Formula  Case  Theory  Remark  Result
polar orthorhombic (Pca21) HfO$_{2}$  (011) layer biaxially strained by 0%  r2SCAN+rVV10  not checked against measurements  mean static relative permittivity at constant strain 20.9; clamped out-of-plane dielectric constant of the film (static) 22.1; average high-frequency dielectric constant ε$_{∞}$ 4.73; static dielectric constant along the long a axis at fixed strain 18.7; constant-strain static dielectric constant, b-axis component 22.8; clamped static relative permittivity along the polar axis c 21.3
polar orthorhombic (space group No. 29) Hf$_{0.5}$Zr$_{0.5}$O$_{2}$ with Ge on 6.25% of cation sites and uncompensated V_O on 1.56% of the O sublattice  0 GPa, Hf$_{15}$Zr$_{15}$Ge$_{2}$O$_{63}$ quasirandom supercell, single configuration  DFT-PBEsol  not checked against measurements  mean static relative permittivity at constant strain 26.0; average high-frequency dielectric constant ε$_{∞}$ 5.36; static dielectric constant along the long a axis at fixed strain 24.1; constant-strain static dielectric constant, b-axis component 27.2; clamped static relative permittivity along the polar axis c 26.6
P42/nmc-phase ZrO$_{2}$ whose cation sites are 12.5% La and whose O sites are 3.12% vacant, the vacancies compensating the dopant  in-plane cell vectors of the polar phase's (001) plane scaled by 0% biaxial strain, own orientation of lowest energy, one special quasi-random Zr$_{28}$La$_{4}$O$_{62}$ cell  DFT (LDA)  the same calculation in r2SCAN+rVV10 missed its lab check; the tetragonal cell is distorted, and is tetragonal only on average; functionals disagree widely  mean static relative permittivity at constant strain 38.8; out-of-plane static permittivity at fixed strain, fourfold axis in plane 37.4; ε$_{min}$^S (static, smallest principal value) 25.3; middle eigenvalue of the static dielectric tensor at fixed strain 35.6; ε$_{max}$^S (static, largest principal value) 55.5
Pca2₁ HfO$_{2}$ with Sc on 12.5% and Nb on 12.5% of the cation sites  0 GPa, Hf$_{24}$Sc$_{4}$Nb$_{4}$O$_{64}$ quasirandom supercell, single configuration  hybrid DFT (HSE06)  -  mean static relative permittivity at constant strain 23.3; static dielectric constant along the long a axis at fixed strain 20.3; constant-strain static dielectric constant, b-axis component 25.1; clamped static relative permittivity along the polar axis c 24.4